According to r2SCAN meta-GGA, Ba2PtGaO6 (R-3m) has a modulus of the Pt atomic spin moment with SO coupling of 0.24 μB and a total spin magnetic moment with spin-orbit coupling of 0.73 μB per formula unit. At the r²SCAN+rVV10 level, the francium sodium neptunium chloride Fr2NaNpCl6 (Fm-3m, No. 225) shows a modulus of the Np atomic spin moment with SO coupling of 3.54 μB and a total spin magnetic moment with spin-orbit coupling of 3.88 μB per formula unit. According to r²SCAN+U, Hg3VTe2F6 (C2/m, No. 12) has a modulus of the V atomic spin moment with SO coupling of 0.79 μB and a total spin magnetic moment with spin-orbit coupling of 1.00 μB per formula unit. According to r2SCAN meta-GGA, Sr2CoSbN (P4/mmm, No. 123) has a modulus of the Co atomic spin moment with SO coupling of 1.68 μB. According to r²SCAN+rVV10, the cesium americium chloride Cs2AmCl6 (I4/mmm, No. 139) has a modulus of the Am atomic spin moment with SO coupling of 4.84 μB and a total spin magnetic moment with spin-orbit coupling of 4.85 μB per formula unit. According to r2SCAN meta-GGA, intermetallic Hf4CoRu3 (Pmmm, No. 47) has a modulus of the Co atomic spin moment with SO coupling of 1.49 μB and a total spin magnetic moment with spin-orbit coupling of 1.19 μB per formula unit. According to r2SCAN meta-GGA, the potassium silver mercury fluoride KAg4Hg3F12 (Im-3, No. 204) has a modulus of the Ag atomic spin moment with SO coupling of 0.17 μB and a total spin magnetic moment with spin-orbit coupling of 0.97 μB per formula unit. At the r2SCAN meta-GGA level, FeCo4Ir (P4/mmm) shows a modulus of the Fe atomic spin moment with SO coupling of 3.03 μB, a modulus of the Ir atomic spin moment with SO coupling of 0.90 μB and a total spin magnetic moment with spin-orbit coupling of 11.75 μB per formula unit. At the r²SCAN+U level, the sodium neptunium oxide Na5NpO4 (C2/m, No. 12) shows a modulus of the Np atomic spin moment with SO coupling of 2.41 μB. At the r²SCAN+U level, TlNiPuF6 (P-31c) shows a modulus of the Ni atomic spin moment with SO coupling of 1.74 μB and a modulus of the Pu atomic spin moment with SO coupling of 4.24 μB. At the r2SCAN meta-GGA level, intermetallic Hf4FeCu (P4/mmm, No. 123) shows a modulus of the Fe atomic spin moment with SO coupling of 1.40 μB. At the r²SCAN+rVV10 level, the thallium cadmium plutonium telluride TlCdPuTe3 (Cmcm, No. 63) shows a modulus of the Pu atomic spin moment with SO coupling of 4.82 μB and a total spin magnetic moment with spin-orbit coupling of 4.87 μB per formula unit. At the r2SCAN meta-GGA level, BaSr2PtO6 (P21/c) shows a modulus of the Pt atomic spin moment with SO coupling of 0.50 μB, a modulus of the O atomic spin moment with SO coupling of 0.13 μB and a total spin magnetic moment with spin-orbit coupling of 1.57 μB per formula unit. At the r²SCAN+rVV10 level, the rubidium chromium telluride RbCrTe2 (P-3m1, No. 164) shows a modulus of the Cr atomic spin moment with SO coupling of 3.24 μB. According to r²SCAN+rVV10, the lithium protactinium selenide Li4Pa3Se8 (R-3m, No. 166) has a modulus of the Pa atomic spin moment with SO coupling of 0.87 μB. At the r²SCAN+rVV10 level, intermetallic Sr5Sn2Bi2 (Cmce, No. 64) shows a modulus of the Sn atomic spin moment with SO coupling of 0.13 μB.